gas-phase dissociative ionization e⁻ + Ni(CO)(CNMe) → Ni(CO) + CNMe⁺ + 2 e⁻, CNMe: methyl isocyanide / CCSD(T)//ωB97X-D3(BJ) (remark: not checked against measurements; some of this molecule's thresholds have a large triples correction) / thermodynamic energy threshold E$_{thr}$ at 0 K: 13.41 eV
methyl-functionalized amorphous SiO$_{2}$ (model of SiOCH) with 2.8 Si-CH$_{3}$/nm² and 1.4 OH/nm², reaction [CHO2]* + Ru(EtCp)2 → EtCp* + [CHO2]Ru(EtCp) (Ru(EtCp)2 = bis(ethylcyclopentadienyl)ruthenium) at a full inhibitor layer of HCOOH (bound by HCOOH + OH* → CHO2* + H2O; 1.4 per nm²), less one molecule per cell,, 1.45 nm² cell / r²SCAN+rVV10 (remark: not checked against measurements; one patch of a glass that a learned potential made; the slab may have a lower form) / final-state energy with products adsorbed, relative to reactants at infinite separation: 1.80 eV / reaction energy from the separated reactants to the separated products: 2.97 eV
gaseous PbMe4, name: tetramethyllead / ωB97M-V//ωB97X-D3(BJ) (remark: not checked against measurements; the ion is at best metastable) / adiabatic electron affinity: -0.40 eV / first VDE of the corresponding monoanion: 1.00 eV
ordinary Al–O bond in the vicinity of the interface of amorphous Al$_{2}$O$_{3}$ on amorphous SiO$_{2}$, 0.6 Å into the amorphous Al2O3 from interface 1, total charge 0, reaction: Al-O + H2 → Al-H + H-O / HISS (remark: one path at one site in one model; not checked against measurements) / forward reaction barrier: 1.99 eV / reverse barrier: 0.76 eV / energy of reaction (final minus initial state): 1.23 eV
CdHf [P4/nmm, #129] / RPBE / lattice parameter along the a axis: 3.116 Å / unit-cell parameter c: 9.316 Å
zinc-blende GeSi, H–vacancy complex (H$_{i}$–V$_{Si}$), an ordered alloy, charge -2, spin 1/2, about Cs symmetry, nucleus: Si with 4 Ge at 2.40 Å, 6.22 Å from the atom with the most spin, mean of 2 alike / HSE06 (remark: the isotropic part lacks core polarization) / isotropic hyperfine interaction with the ²⁹Si nucleus: -6.47 MHz / axial component b of the ²⁹Si hyperfine tensor (A∥ = a + 2b): -0.98 MHz
o-hafnia [Pca2$_{1}$, #29], O–Si complex (O$_{i}$–Si$_{Hf}$), in its lowest form at each charge / HSE06 (remark: the supercell may bias an open shell's anisotropy; not checked against measurements) / change in defect formation energy at -1.5% volumetric strain under hydrostatic deformation, charge state +1, Fermi level at the VBM: 101 meV / change in defect formation energy at +1.5% volumetric strain under hydrostatic deformation, charge state +1, Fermi level at the VBM: -122 meV / ΔE$_{form}$ (-2% biaxial strain, (001) plane, q = +1, E$_{F}$ at VBM): 374 meV / ΔE$_{form}$ (+2% biaxial strain, (001) plane, q = +1, E$_{F}$ at VBM): -504 meV / formation energy change ΔE$_{form}$ at the VBM for defect charge +1 (uniaxial stress ∥ [100], -1% strain): 107 meV / formation energy change ΔE$_{form}$ at the VBM for defect charge +1 (uniaxial stress ∥ [100], +1% strain): -129 meV
gaseous SH(NEt2), name: (diethylamido)hydridosulfur / ωB97X-D3(BJ) / q$_{Hirshfeld}$(S): 0.00 e / q$_{Hirshfeld}$(terminal H on central S): 0.04 e / q$_{Hirshfeld}$(NEt2): -0.04 e
NbCl$_{5}$(g) + 13/4 SiH$_{2}$Cl$_{2}$(g) → NbSi$_{2}$(s) + 5/4 SiCl$_{4}$(g) + 13/2 HCl(g) / CCSD(T) with measured sublimation enthalpies and rev-vdW-DF2's formation energy of the solid / heat of reaction at 298 K (ΔH): 1.41 eV
isolated neutral Al–Cu atom pair, lowest electronic state found, spin-unrestricted / scalar-relativistic r²SCAN (remark: spin-contaminated, so the true ground state's may differ) / net number of unpaired spins at a separation of 0.8 Å: 2
bixbyite yttria, H–vacancy complex (H$_{i}$–V$_{O}$), charge -1 / r2SCAN (remark: leaves out electrons in basins with no nucleus) / Bader charge of one O atom 4.5 Å from the defect center: -1.48 e / Bader charge of one O atom 5.1 Å from the defect center: -1.47 e / Bader charge of one Y atom 5.4 Å from the defect center: 2.20 e / Bader charge of one Y atom 5.5 Å from the defect center: 2.21 e
clean C54-TiSi$_{2}$(001), reaction C3H9Si* + H2 → C3H10Si + H* at a full inhibitor layer of (dimethylamino)trimethylsilane (bound by SiMe3(NMe2) → SiC3H9* + C2H6N*; 1.3 per nm²), 1.57 nm² cell / rev-vdW-DF2//r²SCAN+rVV10 (remark: r2SCAN+rVV10 missed its lab check on layers' densities and losses; a higher saddle may lie on the way; the slab has a lower form) / transition-state energy relative to the separated reactants: 0.22 eV